DFT results

When a Ga_As-N_As pair in GaAs (charge 0, spin 1, about Cs symmetry, nucleus: As with 4 Ga at 2.44 to 2.56 Å, 3.81 Å from the atom with the most spin, mean of 2 alike) is calculated with HSE06 (remark: the ground state is unsure; the isotropic part lacks core polarization; in a test radical the isotropic part was over 25% off the all-electron value), the ⁷⁵As hyperfine principal component A1 (ordered by increasing magnitude) is 19.3 MHz, the intermediate-magnitude principal value of the ⁷⁵As hyperfine tensor is 20.2 MHz and the principal HFCC A(⁷⁵As), greatest in magnitude is 39.0 MHz.
When an As_Ge-V_Ge pair in rutile GeO2 (charge -2, spin 1/2, about C1 symmetry, nucleus: As with 6 O at 1.71 to 1.93 Å, part of the defect, 4.41 Å from the atom with the most spin) is calculated with HSE06 (remark: the isotropic part lacks core polarization; in a test radical the isotropic part was over 25% off the all-electron value), the ⁷⁵As hyperfine principal component A1 (ordered by increasing magnitude) is -0.20 MHz, the intermediate-magnitude principal value of the ⁷⁵As hyperfine tensor is -0.58 MHz and the principal HFCC A(⁷⁵As), greatest in magnitude is -0.63 MHz.
We ran HSE06 on an As_N-P_N pair in GaN (charge +1, spin 1/2, about C1 symmetry, nucleus: As with 4 Ga at 2.29 to 2.35 Å, part of the defect and with the most spin) (remark: the isotropic part lacks core polarization; in a test radical the isotropic part was over 25% off the all-electron value) and found that its ⁷⁵As hyperfine principal component A1 (ordered by increasing magnitude) is -13.7 MHz, its intermediate-magnitude principal value of the ⁷⁵As hyperfine tensor is -17.1 MHz and its principal HFCC A(⁷⁵As), greatest in magnitude is 373 MHz.